First-principles data

InGaPAs (space group P222$_1$, no. 17) by GGA-PBEsol => E$_{form}$ -0.25 eV atom⁻¹
TiNbN (space group P4/nmm, no. 129) by GGA-PBEsol => E$_{form}$ -1.24 eV atom⁻¹